Calculated properties

| formula | space group | case | experiment | theory | remark | result |
|---|---|---|---|---|---|---|
| Ti3C | Pnma | - | - | r2SCAN meta-GGA | - | DOS near EF (about ±0.4 eV) 0.655 states/eV per atom; isotropic shear modulus μ (Hill approximation) 102.6 GPa; VRH-averaged elastic modulus E 254.3 GPa; polycrystalline Poisson's ratio ν (Hill average) 0.239; polycrystalline longitudinal sound velocity 7.866 km/s; polycrystalline transverse sound velocity 4.604 km/s |
| ZnIn4P4S | R3m | - | - | r2SCAN meta-GGA | - | V/N 24.7 Å³ per atom |
| Ni2AuAl | F-43m | - | - | r2SCAN meta-GGA | - | heat of formation -0.25 eV per atom |
| TaO3 (tantalum trioxide) | Pm-3m | - | - | r2SCAN meta-GGA | - | V/N 15.1 Å³ per atom |
| GeI4 | I-42m | - | GeI4 (cubic, Pa-3): density 4.322 g/cm³ (299 K, specific gravity 26/26 °C) | r2SCAN+D3(BJ) | - | density ρ 4.386 g/cm^3; mean nearest-neighbor separation 2.519 angstrom; a 6.227 angstrom; length of lattice vector c 11.33 angstrom; average of the 4 shortest interatomic distances from the Ge site 2.519 angstrom |
| Lu3TiSn2N2 | P3m1 | - | - | rev-vdW-DF2 | doubtful: it includes the strain energy of another functional's geometry | heat of formation -1.22 eV per atom |
| hexagonal close-packed zirconium | - | - | - | DFT-LDA | - | DOS near EF (about ±0.2 eV) 1.129 states/eV per atom; avg. Fermi velocity vF 2.928 10⁵ m/s |
| m-lanthanum niobate | - | +2.25% shear, axes [100] and [010] | - | r2SCAN meta-GGA | doubtful | hole effective mass (harmonic mean over directions) 1.857 m0 |
| TeAsBr | P2_1/m | - | - | HSE06+D3 | - | computed direct band gap 1.139 eV; isotropic shear modulus μ (Hill approximation) 8.64 GPa; VRH-averaged elastic modulus E 22.08 GPa; relative energy vs. the C2/m polymorph 4.20 meV per atom; polycrystalline Poisson's ratio ν (Hill average) 0.278 |
| ordered Mg0.5Cd0.5Te | Pmn2_1 | - | - | GGA-PBEsol | - | total-energy difference E − E(ordered Pmc21) -0.744 meV per atom |
| Y4Rh3Pt | P4/mmm | +3% isotropic strain within the (110) plane | - | GGA-PBEsol | - | DOS near EF (about ±0.2 eV) 0.510 states/eV per atom; average in-plane stress (tensile positive) 4.922 GPa |
| Na2Zn2BiAs | P-4m2 | - | - | SevenNet-l3i5 (machine-learned potential) | - | heat of formation -0.19 eV per atom |
| CoPtNi2 | I-4m2 | - | - | EAM (force field) | - | V/N 11.6 Å³ per atom |
| CaSn2S3 | P-3m1 | - | - | GGA-PBEsol | - | hole effective mass (harmonic mean over directions) 0.178 m0; isotropic shear modulus μ (Hill approximation) 33.62 GPa; VRH-averaged elastic modulus E 85.31 GPa; elastic stiffness c11 101.6 GPa; elastic stiffness c12 33.13 GPa |
| KNiO6I | P312 | +2.4% uniaxial strain along [0001], other dimensions held | - | DFT-LDA | doubtful | hole effective mass (harmonic mean over directions) 4.176 m0 |
| InSiTe3 | - | atomically thin sheet, biaxial in-plane strain ε = +1.5% | - | TASK | - | IP 5.62 eV |